First-principles data

Q: What does transition-state theory on r²SCAN+rVV10 give for the reaction Ru(chd)(CO)3 → Ru(chd)(CO)2* + CO (Ru(chd)(CO)3 = tricarbonyl(1,3-cyclohexadiene)ruthenium) at a full inhibitor layer of butylphosphonic acid (bound by BuPO3H2 + OH* → PC4H10O3* + H2O; 3.4 per nm²), less one molecule per cell, on amorphous SiO<sub>2</sub> with 4.1×10¹⁴ OH/cm² (10 Pa gas pressure, 1.45 nm² cell) (remark: not checked against measurements; from a constrained structure, not a true saddle; one patch of a glass that a learned potential made; the slab has a lower form; with estimated vibrations)?
A: The log10 of the pre-exponential factor for the reaction from the adsorbed state in s⁻¹ at 250 °C is 13.9 and the log10 of the forward rate constant from the adsorbed state (s⁻¹) at 250 °C is -7.3.

Task: estimate the HSE06 on r²SCAN geometries result for a Ga atom (neighbours O at 1.83, 1.83 and 1.88 Å; nearest metal Ga at 3.14 Å; 1.73 Å from the defect) with the most spin in its sphere at an O vacancy (charge +1; the missing O was bonded to 2 Ga and 2 Zn; nearest metals Ga at 1.7 Å, Zn at 2.1 Å, Zn at 2.3 Å, Ga at 2.6 Å and Zn at 3.5 Å) in amorphous InGaZnO4 of low density (5.24 g/cm³) (remark: a learned potential made the glass; the structure isn't a minimum in HSE06; this form is never the stable one in HSE06).
Answer: s-projected atomic spin population (PAW sphere) 0.100 electrons, p-orbital spin population in the atom's PAW sphere 0.105 electrons and d spin density integrated over the atom's PAW sphere 0.010 electrons

Q: What does RPBE//r²SCAN+rVV10 give for the reaction N-H* + N-SiH2(NEt2)* → (N)2SiH2* + HNEt2 (later ligand exchange; following N-H* + SiH2(NEt2)2 → N-SiH2(NEt2)* + HNEt2; the grafted Si is bonded to one NH of the surface) on β-Si<sub>3</sub>N<sub>4</sub>(0001) terminated with 6.0 NH<sub>2</sub> and 6.0 NH groups per nm² (surface cell area 1.50 nm²) (remark: not checked against measurements)?
A: The reaction energy ΔE<sub>r</sub> to the isolated products is 0.08 eV, the surface reaction energy excluding product desorption is 0.40 eV and the energy needed to release the adsorbed product into the gas phase is -0.32 eV.

Task: estimate the HSE06 on r²SCAN geometries result for the CTB on (111) in cubic silicon (Si) in Fd-3m, no. 227 (ε<sub>xx</sub> = ε<sub>yy</sub> = −2%, with x and y in the plane) (remark: not checked against measurements).
Answer: fault energy per unit area 6.7 mJ/m²